crystal  space group  case  method  remark  result
hydroxylated α-cristobalite SiO<sub>2</sub>(101) with 4.9 single silanols per nm²  -  etch step (*NH)(*O)2SiF + CH3F(g) → (*O)2SiF2···*NH(CH3) (CH3F adding across the Si-N back bond; NH in place of one of the site's O neighbours), 1.63 nm² slab cell  r2SCAN+rVV10  -  r(Si-F) at the TS, bond formed 1.78 Å; r(N-C) at the TS, bond formed 2.34 Å; F-C separation at the saddle point (bond broken in the reaction) 2.02 Å; lower bound on the imaginary frequency of the transition state 486 1/cm
orthorhombic titanium disilicide  Fddd, orthorhombic  C54 structure, b < a < c, uniaxial strain perpendicular to (100), in-plane lattice parameters fixed  RPBE  not checked against measurements  σ<sub>ideal</sub> (uniaxial strain, first true-stress peak) 19.6 GPa; engineering strain at the peak of the tensile stress–strain curve 12 %
nitrogen vacancy (V_N) in the vicinity of the SiO<sub>2</sub>/GaN(1-100) interface  -  0.6 angstroms inside the GaN from interface 2, at a site with 3 Ga and 1 Si bonds  HISS  one site in one model; a metastable level in HSE06; the defect moves or rebonds away from this site; the same calculation in HSE06 missed its lab check  ε(+1/0) − E<sub>VBM</sub>, GaN 3.64 eV; ε(0/-1) − E<sub>VBM</sub>, GaN 3.67 eV
non-crystalline TiO<sub>2</sub> with 4.1 surface OH groups per square nanometer  -  reaction O-H* + MoO2Cl2 → O-MoO2Cl* + HCl at a full inhibitor layer of aniline (bound by aniline + OH* → C6H6N* + H2O; 2.7 per nm²), in-plane cell area 1.46 nm²  r2SCAN+rVV10  not checked against measurements; one patch of a glass that a learned potential made  E<sub>TS</sub> relative to the separated reactants -0.92 eV; E<sub>a</sub> from the adsorbed state 0.55 eV; shift of the transition-state energy by the inhibitor, inhibited less uninhibited surface, each at its best site -0.05 eV; final-state energy with products adsorbed, relative to reactants at infinite separation -1.03 eV; E(separated products) − E(separated reactants) -0.48 eV
gaseous CoBr(CO)  -  name: bromo(carbonyl)cobalt  binary-encounter-Bethe (BEB) theory on Hartree-Fock orbitals with an ωB97M-V threshold  not checked against measurements; Hartree-Fock's electronic state may differ from DFT's  peak electron-impact total ionization cross section (TICS) 9.69 Å²; electron ionization (EI) cross-section peak energy 80 eV
the reaction Ir(acac)(CO)2(g) + N2H4(g) → Ir(s) + 1/2 C2H4(g) + 2 HCN(g) + 4 CO(g) + 7/2 H2(g)  -  acac: acetylacetonate  r2SCAN+rVV10//rev-vdW-DF2  this method missed its lab check, putting depositions too far uphill  ΔE<sub>elec</sub> of reaction 7.71 eV; reaction free energy at 200 °C with each gas at 1 bar 1.07 eV; reaction free energy at 300 °C with each gas at 1 bar -0.07 eV; reaction free energy at 400 °C with each gas at 1 bar -1.21 eV
AlN(0001) with NH<sub>2</sub> (θ = 3/4) and NH<sub>3</sub> (θ = 1/4) coadsorbed on separate top-layer Al atoms  -  surface N atom (bonded to 2 H and Al, and to Hf of the adsorbate; donating 2 H bonds to N; 0.1 Å below the adsorbate-free surface's top heavy atom; one of 3 alike) beside intact adsorbed HfCl4, θ = 1.00 nm⁻²  r2SCAN ΔSCF on r2SCAN+rVV10 geometries  its lab check passed, but had no case like this; the slab has an unscreened polarization field; the slab's own field lowers the top's lines by roughly 0.55 eV against the substrate's  N 1s BE (vs. E<sub>vac</sub> of the adsorbate-free surface, one-point calibration to experiment) 401.83 eV; XPS chemical shift of N 1s from the substrate component 1.13 eV; N 1s XPS shift due to initial-state effects, measured from the substrate's own peak 0.36 eV
wurtzite ZnO  P63mc  Co on Zn's site, charge 0, spin 3/2, about C3v symmetry  hybrid DFT (HSE06)  -  total cobalt spin population 2.73 electrons; total oxygen spin population 0.25 electrons; total zinc spin population 0.02 electrons
sapphire (alumina)  -  F incorporated on the O sublattice (F<sub>O</sub>), charge state +1, free-carrier scattering neglected, defect concentration 1 × 10²⁰ cm⁻³, directionally averaged  r2SCAN + T-matrix and Boltzmann transport  this method missed its lab check on dopants that give free carriers; the defect's scattering is probably a little low  lattice thermal conductivity at room temperature with defect scattering from force-constant changes only 37.0 W/(m K)
Ru(0001), with a full layer of H in fcc hollows  -  reacted acetone (turned into C3H7O (with H from the slab, on Ru)), coverage 0.99 per nm²  r2SCAN on r2SCAN+rVV10 geometries  other products may be lower  WF after adsorption 4.25 eV
the reaction MoF6* + SiH3* → MoF5* + SiH3F* on Si-terminated Mo3Si(110)  -  -  harmonic transition-state theory on rev-vdW-DF2  this method missed its lab check on barriers; DFT didn't follow the whole path; further bonds break past the saddle  log₁₀(k<sub>1</sub>/s⁻¹), forward step, per site with θ = 1 for each adsorbed reactant, T = 200 °C 5.7; log₁₀(k<sub>1</sub>/s⁻¹), forward step, per site with θ = 1 for each adsorbed reactant, T = 300 °C 6.7; log₁₀(k<sub>1</sub>/s⁻¹), forward step, per site with θ = 1 for each adsorbed reactant, T = 400 °C 7.4; log10 of the site-normalized backward rate constant in s⁻¹ at unit coverages, 300 °C -4.8
gaseous AlH2(iPr)  -  name: dihydrido(isopropyl)aluminium  ωB97M-V without VV10//ωB97X-D3(BJ)  not checked against measurements  static electronic polarizability (α<sub>xx</sub> + α<sub>yy</sub> + α<sub>zz</sub>)/3 10.2 Å^3